DFT results

AM05 gives a (101)-oriented tetragonal W4Rh5Zn surface (P4/mmm) (d_slab = 8.2 Å) (remark: doubtful: it includes the strain energy of another functional's geometry) a surface energy γ of 3.3 J m⁻².

HSE06 hybrid DFT predicts that the neutral v_Zr defect in hexagonal Zr3Ti3GaSb2 (P-62m) (27-atom supercell, referenced to the pure elements) (remark: doubtful: it includes the strain energy of another functional's geometry) has a ΔEf of 3.6 eV.

LDA (VWN) predicts that Ti2Fe4AlGa (Pmma) has a N(E) within ~0.4 eV of EF of 1.058 states/eV per atom, a near-EF spin polarization of -25.88 % and a maximum site-projected spin moment of 0.601 Bohr magnetons.

r2SCAN meta-GGA predicts that a (11-20)-oriented rhombohedral SrGe2 surface (R-3m) (d_slab = 8.2 Å) has an electron affinity of 3.2 eV.

HSE06 hybrid DFT gives the neutral v_Mo defect (next to 3 Co, 10 Mo and 1 Ti) in monoclinic TiMo6Co (C2/m) (24-atom host supercell) a N(E) within ~0.4 eV of EF of 0.578 states/eV per atom, a near-EF spin polarization of 8.93 %, a total spin moment ms of the cell of 5.917 Bohr magnetons and a maximum site-projected spin moment of 2.072 Bohr magnetons.

r2SCAN meta-GGA gives tetragonal Mg2WRh3 (P4/mmm) a lattice constant a of 2.925 Å and a c-axis length of 10.30 Å.

rVV10 predicts that orthorhombic NbV3S8 (Imm2) has a N(E) within ~0.4 eV of EF of 0.489 states/eV per atom, a near-EF spin polarization of -31.77 %, a maximum site-projected spin moment of 0.923 Bohr magnetons and an E_mix (ref. NbS2 and VS2, both P63/mmc) of 10.60 meV atom⁻¹.

HSE06 hybrid DFT predicts that the neutral Ga_i defect in rhombohedral ordered In0.75Ga0.25P0.25Sb0.75 (R3m) (32-atom supercell, referenced to the pure elements) (remark: doubtful: it includes the strain energy of another functional's geometry) has a ΔEf of 1.7 eV.

DFT (PBEsol) gives a (0001) film of Pt3Au2 (about 12 Å thick ({111} on the underlying cubic axes)) (remark: doubtful) a vertical distance between the top and bottom atoms of 9.372 Å.

r²SCAN+D3(BJ)-ATM gives La2YAg6Al6 (Fmmm) (remark: doubtful: it includes the strain energy of another functional's geometry) a heat of formation of -0.3 eV per atom.

HSE06 hybrid DFT predicts that the In_Sn defect in monoclinic SnSb4Se7 (P2_1/m) (substituted fraction x = 1/4) has a calculated widest gap in the density of states around EF of 0.615 eV and a calculated energy separation between the highest filled and lowest empty states of 0.000 eV.

DFT (PBEsol) predicts that trigonal Au7Ag2 (P-31m) (remark: without LO-TO splitting) has a highest optical phonon frequency at Γ of 151 1/cm.

r²SCAN+D3(BJ) predicts that a two-dimensional (2D) nanosheet of monoclinic RhBr3 (C2/m) (N = 4 layers) (remark: doubtful) has a hole effective mass mh* harmonically averaged over directions of 1.480 m₀.

DFT (PBEsol) gives delta1-MoN a N(E) within ~0.4 eV of EF of 0.549 states/eV per atom.

rev-vdW-DF2 predicts that a film with its surfaces parallel to the (001) planes of Ba3Ag2Sn2 (~8 Å thick, indexed on the ordered crystal's axes, outermost Sn replaced by In) has a calculated band gap of 0.0 eV.

r²SCAN+D3(BJ) gives the Bi_S defect in kesterite-type Cu2ZnSnS4 (substituted fraction x = 1/16) a calculated energy separation between the highest filled and lowest empty states of 0.000 eV.

N12 gives the Ge_In defect (site 1 of 4) in monoclinic In4Ga3Sb7 (Cm) (substituted fraction x = 1/12) (remark: doubtful: it includes the strain energy of another functional's geometry) a substitution energy of 0.4 eV.

DFT (PBEsol) gives LiAg3Cl4 (I-42m) a calculated direct gap Eg,dir of 1.744 eV.

PET-MAD-S 1.6 (machine-learned potential) predicts that the neutral Pd_Ti defect (site 3 of 3) in tetragonal Ti5Pd3 (P4/mmm) (Ti-rich limit, 32-atom supercell) has a ΔEf of 1.3 eV.

r2SCAN meta-GGA gives the neutral v_Ba defect in tetragonal BaPdAgSb2 (P4/nmm) (30-atom supercell, referenced to the pure elements) a ΔEf of 4.3 eV.

SOGGA11 gives the Cu_Au defect (site 1 of 3) in tetragonal Ca2MgAu4Ga3 (P-4m2) (substituted fraction x = 1/16) a N(E) within ~0.4 eV of EF of 0.467 states/eV per atom.

HSE06 hybrid DFT predicts that the (100) surface of BaAgCuSb2 (P4/nmm) (9.4 Å film) has a work function Φ of 4.0 eV.

r²SCAN+D3(BJ) predicts that a two-dimensional (2D) nanosheet of rhombohedral VSe2H (R3m) (N = 2 layers) has a calculated band gap of 1.2 eV.

r²SCAN+SOC predicts that a (010)-oriented monoclinic Ti4TaRu surface (C2/m) (d_slab = 11.1 Å) has a N(E) within ~0.2 eV of EF of 1.171 states/eV per atom.

HISS+SOC gives orthorhombic KBa2BiO5 (Immm) an electron band mass of 0.70 m₀.

r2SCAN meta-GGA predicts that orthorhombic BaSrCdPBi (Cmc2_1) has a heat of formation of -1.0 eV per atom.

r2SCAN meta-GGA predicts that a neutral Al-on-Mg antisite in Mg3Y3PtCuAl (P3) (27-atom cell, from the pure elements) has a ΔEf of -0.7 eV.

DD-RSH-CAM predicts that Mg3CdZn2Se6 (Cm) has a calculated widest gap in the density of states around EF of 3.309 eV and a calculated energy separation between the highest filled and lowest empty states of 3.309 eV.

r2SCAN meta-GGA predicts that the neutral Rh_Nb defect (site 1 of 3) in rhombohedral Nb7Rh (R-3m) (Nb-rich limit, 32-atom supercell) has a ΔEf of 0.9 eV.

DFT (PBEsol) predicts that the neutral v_Ta defect in cubic ScTaAl4 (F-43m) (24-atom supercell, referenced to the pure elements) has a ΔEf of 1.7 eV.

r2SCAN meta-GGA predicts that a (010)-oriented orthorhombic InAlBSb3 surface (Imm2) (d_slab = 6.2 Å) has a mean nearest-neighbour distance of 2.530 Å, a film thickness measured between the outermost atomic centers of 4.964 Å and a closest atom–atom distance of 2.254 Å.

TM gives a two-dimensional (2D) nanosheet of WSTe an ionization potential of 5.0 eV.